Computed values

MnCo4Ni (P2/m), on the lattice of MnCo4Pd | r²SCAN | mean nearest-neighbor separation: 2.510 Å | average Ni-site bond length (12 nearest neighbors): 2.592 Å
CuGeF4 (#15), lattice fixed to that of MnGeF4 | GGA-PBEsol | mean nearest-neighbor separation: 1.935 Å | average Cu-site bond length (6 nearest neighbors): 2.092 Å